Calculated properties

Ru₄U₂Y₃ [I4/mmm] by r2SCAN meta-GGA → 58.4 nm reflectivity calculated with time-dependent DFT 4.96 %, 30.4 nm reflectivity calculated with time-dependent DFT 2.31 %, 1/α at 58.4 nm (TDDFT) 10.6 nm, 1/α at 30.4 nm (TDDFT) 15.2 nm
FeLiO₄Si [Pna2₁] by r2SCAN meta-GGA → 58.4 nm reflectivity calculated with time-dependent DFT 3.65 %, 30.4 nm reflectivity calculated with time-dependent DFT 0.32 %, 1/α at 58.4 nm (TDDFT) 13.5 nm, 1/α at 30.4 nm (TDDFT) 28.8 nm
α-Al₂O₃ by r2SCAN meta-GGA → 58.4 nm reflectivity calculated with time-dependent DFT 32.9 %, 30.4 nm reflectivity calculated with time-dependent DFT 1.06 %, 1/α at 58.4 nm (TDDFT) 4.5 nm, 1/α at 30.4 nm (TDDFT) 23.1 nm
ordered Cd₀.₅Zn₀.₅SiP₂ [I-42m] by r2SCAN meta-GGA → 58.4 nm reflectivity calculated with time-dependent DFT 5.9 %, 30.4 nm reflectivity calculated with time-dependent DFT 0.18 %, 1/α at 58.4 nm (TDDFT) 28.7 nm, 1/α at 30.4 nm (TDDFT) 51.3 nm
GeMoO₄ [C2/m] by r2SCAN meta-GGA → 58.4 nm reflectivity calculated with time-dependent DFT 15.9 %, 30.4 nm reflectivity calculated with time-dependent DFT 1.26 %, 1/α at 58.4 nm (TDDFT) 5.8 nm, 1/α at 30.4 nm (TDDFT) 12.0 nm
BaRhSn [Pnma] by r2SCAN meta-GGA → 58.4 nm reflectivity calculated with time-dependent DFT 6.5 %, 30.4 nm reflectivity calculated with time-dependent DFT 0.62 %, 1/α at 58.4 nm (TDDFT) 9.9 nm, 1/α at 30.4 nm (TDDFT) 21.2 nm
Al₂Cl₆Tc [Fm-3m] by r2SCAN meta-GGA → 58.4 nm reflectivity calculated with time-dependent DFT 7.3 %, 30.4 nm reflectivity calculated with time-dependent DFT 0.19 %, 1/α at 58.4 nm (TDDFT) 11.4 nm, 1/α at 30.4 nm (TDDFT) 82.9 nm
Ru2TcGa [Fm-3m] by r2SCAN meta-GGA → 58.4 nm reflectivity calculated with time-dependent DFT 20.1 %, 30.4 nm reflectivity calculated with time-dependent DFT 1.06 %, 1/α at 58.4 nm (TDDFT) 6.1 nm, 1/α at 30.4 nm (TDDFT) 13.0 nm
CHf₃Sn [Cmcm] by r2SCAN meta-GGA → 58.4 nm reflectivity calculated with time-dependent DFT 4.85 %, 30.4 nm reflectivity calculated with time-dependent DFT 2.97 %, 1/α at 58.4 nm (TDDFT) 23.9 nm, 1/α at 30.4 nm (TDDFT) 7.0 nm
Sc2Fe2Si2C [C2/m] by DFT-LDA → 58.4 nm reflectivity calculated with time-dependent DFT 7.8 %, 30.4 nm reflectivity calculated with time-dependent DFT 2.1 %, 1/α at 58.4 nm (TDDFT) 18.3 nm, 1/α at 30.4 nm (TDDFT) 11.2 nm
Y2Ir2O7 [Fd-3m] by DFT-LDA → 58.4 nm reflectivity calculated with time-dependent DFT 8.3 %, 30.4 nm reflectivity calculated with time-dependent DFT 3.07 %, 1/α at 58.4 nm (TDDFT) 7.6 nm, 1/α at 30.4 nm (TDDFT) 10.6 nm
B₄Cr₂MnMo₃ [Pm] by r2SCAN meta-GGA → 58.4 nm reflectivity calculated with time-dependent DFT 33.0 %, 30.4 nm reflectivity calculated with time-dependent DFT 1.4 %, 1/α at 58.4 nm (TDDFT) 6.0 nm, 1/α at 30.4 nm (TDDFT) 10.5 nm
AlFe₅Mn₂ [P4/mmm] by r2SCAN meta-GGA → 58.4 nm reflectivity calculated with time-dependent DFT 9.2 %, 30.4 nm reflectivity calculated with time-dependent DFT 0.44 %, 1/α at 58.4 nm (TDDFT) 10.0 nm, 1/α at 30.4 nm (TDDFT) 27.0 nm
MgC4N2H4Cl2 [Cmmm] by r2SCAN meta-GGA → 58.4 nm reflectivity calculated with time-dependent DFT 7.69 %, 30.4 nm reflectivity calculated with time-dependent DFT 0.49 %, 1/α at 58.4 nm (TDDFT) 10.5 nm, 1/α at 30.4 nm (TDDFT) 50.9 nm
Al₂B₆Sc [Pbam] by r2SCAN meta-GGA → 58.4 nm reflectivity calculated with time-dependent DFT 29.5 %, 30.4 nm reflectivity calculated with time-dependent DFT 1.43 %, 1/α at 58.4 nm (TDDFT) 12.8 nm, 1/α at 30.4 nm (TDDFT) 14.9 nm
MgPt5P [P4/mmm] by DFT-LDA → 58.4 nm reflectivity calculated with time-dependent DFT 17.7 %, 30.4 nm reflectivity calculated with time-dependent DFT 2.03 %, 1/α at 58.4 nm (TDDFT) 6.2 nm, 1/α at 30.4 nm (TDDFT) 11.3 nm
PV₂ [Pnma] by DFT-LDA → 58.4 nm reflectivity calculated with time-dependent DFT 34.5 %, 30.4 nm reflectivity calculated with time-dependent DFT 0.54 %, 1/α at 58.4 nm (TDDFT) 9.7 nm, 1/α at 30.4 nm (TDDFT) 16.9 nm
Mg₃S₂Se [P-3m1] by DFT-LDA → 58.4 nm reflectivity calculated with time-dependent DFT 6.1 %, 30.4 nm reflectivity calculated with time-dependent DFT 0.11 %, 1/α at 58.4 nm (TDDFT) 26.3 nm, 1/α at 30.4 nm (TDDFT) 618.6 nm
AsNbO₅ [P4/nmm] by r2SCAN meta-GGA → 58.4 nm reflectivity calculated with time-dependent DFT 7.2 %, 30.4 nm reflectivity calculated with time-dependent DFT 1.01 %, 1/α at 58.4 nm (TDDFT) 9.0 nm, 1/α at 30.4 nm (TDDFT) 13.2 nm
zincblende BP [F-43m] by DFT-LDA → 58.4 nm reflectivity calculated with time-dependent DFT 26.2 %, 30.4 nm reflectivity calculated with time-dependent DFT 0.62 %, 1/α at 58.4 nm (TDDFT) 11.6 nm, 1/α at 30.4 nm (TDDFT) 84.7 nm
MoCr2B4 [Immm] by r2SCAN meta-GGA → 58.4 nm reflectivity calculated with time-dependent DFT 37.9 %, 30.4 nm reflectivity calculated with time-dependent DFT 0.72 %, 1/α at 58.4 nm (TDDFT) 6.3 nm, 1/α at 30.4 nm (TDDFT) 18.0 nm
NbPV₂ [P4₂/n] by r2SCAN meta-GGA → 58.4 nm reflectivity calculated with time-dependent DFT 31.1 %, 30.4 nm reflectivity calculated with time-dependent DFT 0.95 %, 1/α at 58.4 nm (TDDFT) 9.9 nm, 1/α at 30.4 nm (TDDFT) 12.5 nm